Task: estimate the DFT-PBEsol result for a neutral gallium-on-nickel antisite defect in intermetallic LaRh₂NiGa₄ [R3̄m, rhombohedral] (relative to the pure elements, supercell of 32 atoms).
Answer: formation energy 1.58 eV

Q: What does DFT-PBEsol give for a sheet of Ge4SSe3?
A: The EA is 3.42 eV.

Task: estimate the PET-OMat-S (machine-learned potential) result for aluminum incorporated on the iron sublattice (site 2 of 2) in intermetallic Mn₃Fe₄ [R3, rhombohedral] (1 in every 20 substituted).
Answer: substitutional energy -0.93 eV

Task: estimate the DFT-HSE06 result for a neutral vacancy on the tungsten sublattice in a sheet of WMoSeTe₃ (36-site supercell).
Answer: computed widest band gap in the vicinity of the Fermi level 0.332 eV

Task: estimate the HSEsol result for Au4In3Sb [I4/mmm] (remark: doubtful).
Answer: density of states within about 0.4 eV of the Fermi energy 0.298 states/eV per atom

Q: What does DFT-r2SCAN give for intermetallic V₂AgGa [P2₁/m, monoclinic]?
A: The K_0 is 140 GPa.

Task: estimate the DFT-HSE06 result for P substituting for C in TaMo4CN4 [P3m1] (1 in 4).
Answer: substitutional energy 1.06 eV

Task: estimate the DFT-r2SCAN result for Co₂Fe₂PdPtNi₂ [P2/m, monoclinic].
Answer: density of states within about 0.4 eV of the Fermi energy 0.647 states/eV per atom, near-E_F spin polarization -60.54 %, maximum atom-resolved spin moment 3.196 μB and energy of mixing ΔE_mix (reference states: CoFePdNi and CoFePtNi, both in space group P2/m) -1.690 meV atom⁻¹

Task: estimate the MACE-MPA-0 (machine-learned potential) result for intermetallic Mg₈Ga(001) surface [I4/mmm, tetragonal] (slab thickness = 4.4 Å).
Answer: surface energy γ 0.67 J m-2

Q: What does DFT-r2SCAN give for a neutral scandium-on-silver antisite defect in intermetallic Sc₂PdAg [P4/mmm, tetragonal] (32-site supercell) (remark: doubtful: the average over energy may be far from the value at the Fermi level itself, and can even change the other way)?
A: The density of states within about 0.4 eV of the Fermi energy is 0.786 states/eV per atom.

Q: What does DFT-r2SCAN give for intermetallic Nb₂VRu₆Zn₃ [Immm, orthorhombic]?
A: The atomic volume is 14.1 Å3/atom.

Task: estimate the DFT-PBEsol result for a (112̄0) slab of ScPdSi (scandium palladium silicide) [P6̄m2, hexagonal] (slab thickness = 8.4 Å).
Answer: E_vac − E_F 4.20 eV

Q: What does DFT-HSE06 give for Li substituting for In (11-fold site) in Pt2In3 [P-3m1] (1 in 18) (remark: doubtful)?
A: The substitutional energy is -0.15 eV.

Task: estimate the DFT-r2SCAN result for intermetallic Pt₂CuAl₂ [P4/mbm, tetragonal].
Answer: density of states within about 0.4 eV of the Fermi energy 0.228 states/eV per atom

Task: estimate the PET-OMat-S (machine-learned potential) result for intermetallic Y₂Sc₂Ag₃Hg₅ [P1, triclinic].
Answer: ΔH_f -0.32 eV atom⁻¹

Task: estimate the PET-OMAD-S (machine-learned potential) result for SnCd3SSe3 [Fmm2].
Answer: atomic volume 22.5 Å3/atom